Compound & Symmetry & Theory & Result \\
\hline
tetragonal KCoN & P4$_2$/mmc & DFT-r2SCAN & ΔH$_f$ 0.07 eV per atom \\
rhombohedral MgPO$_3$F & R-3 & r2SCAN+rVV10 & cell volume per atom 11.8 A^3/atom \\